DFT results

- BaAs2 in Pc, (010) surface: r2SCAN+rVV10 (remark: may be polar) specific surface energy 0.65 J m-2